Computed values

Within r²SCAN shifted to the HSE06 gap, Rb₂RhF₈ (C2/m) is found to have an ideal solar cell efficiency η (thickness L = 0.5 μm, direct absorption) of 5.3 %.